Computed values

- Chevrel-phase AgMo6Se8, r2SCAN structure: r2SCAN + Boltzmann transport with a constant mean free path (remark: not checked against measurements) [ρ(B) − ρ(0)]/ρ(0) (orbital, B ⊥ J, mean of three axes, Bλ = 100 T nm) 1.5 %, [ρ(B) − ρ(0)]/ρ(0) (orbital, B ⊥ J, mean of three axes, Bλ = 1000 T nm) 49 %, longitudinal orbital magnetoresistance Δρ/ρ at Bℓ = 100 T nm, averaged over three axes 0.98 %, longitudinal orbital magnetoresistance Δρ/ρ at Bℓ = 1000 T nm, averaged over three axes 25 %